Computed values

| Compound | Case | Functional | Minimum nonbonded H(ads)···Se(surf) distance [angstrom] | Largest change in Ta–N bond distance upon adsorption [angstrom] |
|---|---|---|---|---|
| Ta(NtBu)(NEt2)3 adsorbed on a free monolayer of WSe2 | coverage 0.66 per nm², intact | r2SCAN+rVV10 | 2.80 | -0.011 |